Q: What does r2SCAN+rVV10 give for wurtzite-stannite Ag<sub>2</sub>HgSe<sub>4</sub>Sn?
A: The modulus of rigidity (G) is 11 GPa and the Young's modulus (Y) is 30 GPa.